We ran HSE12 on LaB7C (P-6m2) (remark: doubtful: it includes the strain energy of another functional's geometry) and found that its enthalpy of mixing ΔH_mix from the P6/mmm end members LaC₈ and LaB₈ is -80.93 meV atom⁻¹.